Calculated properties

| formula | case | functional | remark | C_Q(¹⁷O) [MHz] |
|---|---|---|---|---|
| amorphous InGaZnO4 of low density (5.53 g/cm³) | O atom (bonded to 2 In and 1 Ga at 1.83 to 2.13 Å), defect-free, quenched sample 4 | LAK on r²SCAN geometries | such values missed their lab check; a learned potential made the glass | 5.47 |